DFT results

| formula | space group | functional | mean Bader charge (C) [e] | mean Bader charge (H) [e] | mean Bader charge (O) [e] | mean Bader charge (N) [e] | mean Bader charge (S) [e] | mean Bader charge (Br) [e] |
|---|---|---|---|---|---|---|---|---|
| C14H13BrN2O2S | P-1, triclinic | r²SCAN+rVV10 | 0.01 | 0.10 | -1.38 | -0.88 | 3.15 | -0.09 |